First-principles data

PBEsol on HSE06 geometries gives a Si dangling bond (backed by three N) (charge +1; 0.6 Å into the amorphous Si3N4 from the interface at the N face (000-1) of GaN; nearest its centre are Si at 0.0 Å, N at 1.7 Å and N at 1.8 Å) in a stack of Si3N4/GaN system (polar GaN orientations) (remark: atoms' shifts narrowly missed their lab check; one small model of the interface) an initial-state N 1s binding-energy shift caused by the defect (one atom 3.2 Å from the defect's centre, the lower in value of 2 sorts there) of 0.35 eV, an initial-state N 1s binding-energy shift caused by the defect (one atom 3.2 Å from the defect's centre, the higher in value of 2 sorts there) of 0.42 eV and an initial-state N 1s binding-energy shift caused by the defect (one atom 3.4 Å from the defect's centre) of 0.23 eV. PBEsol on r²SCAN geometries gives interstitial Cl (2.3 Å into the monoclinic ZrO2(010) from the electrode's outer plane; nearest its centre are Cl at 0.0 Å, O at 2.4 Å and Ti at 2.5 Å) in a stack of monoclinic ZrO2(010) between TiN(001) electrodes with 5.5 more O per nm² (remark: atoms' shifts narrowly missed their lab check; one small model of the interface) an initial-state N 1s binding-energy shift caused by the defect (one atom 2.9 Å from the defect's centre) of -0.19 eV, an initial-state O 1s binding-energy shift caused by the defect (one atom 3.0 Å from the defect's centre, the 3rd highest in value of 3 sorts there) of -0.08 eV, an initial-state O 1s binding-energy shift caused by the defect (one atom 3.0 Å from the defect's centre, the 2nd highest in value of 3 sorts there) of 0.02 eV, an initial-state O 1s binding-energy shift caused by the defect (one atom 3.0 Å from the defect's centre, the highest in value of 3 sorts there) of 0.20 eV, an initial-state N 1s binding-energy shift caused by the defect (one atom 3.1 Å from the defect's centre) of -0.04 eV and an initial-state Ti 2p binding-energy shift caused by the defect (one atom 3.2 Å from the defect's centre) of 0.19 eV. PBEsol on HSE06 geometries predicts that an N dangling bond (backed by two Si) (charge 0; spin moment 1 μB; 4.4 Å into the amorphous Si3N4 from the interface; nearest its centre are N at 0.0 Å, Si at 1.7 Å and Si at 1.7 Å) in a stack of SiO2-on-Si3N4 structure (remark: atoms' shifts narrowly missed their lab check; one small model of the interface) has an initial-state N 1s binding-energy shift caused by the defect (one atom 2.9 Å from the defect's centre, the lower in value of 2 sorts there) of -0.26 eV, an initial-state N 1s binding-energy shift caused by the defect (mean over 2 atoms 2.9 Å from the defect's centre, the higher in value of 2 sorts there) of -0.11 eV, an initial-state Si 2p binding-energy shift caused by the defect (one atom 2.9 Å from the defect's centre) of -0.12 eV, an initial-state N 1s binding-energy shift caused by the defect (one atom 3.0 Å from the defect's centre) of 0.21 eV, an initial-state N 1s binding-energy shift caused by the defect (one atom 3.1 Å from the defect's centre) of 0.00 eV and an initial-state N 1s binding-energy shift caused by the defect (mean over 2 atoms 3.2 Å from the defect's centre) of 0.07 eV.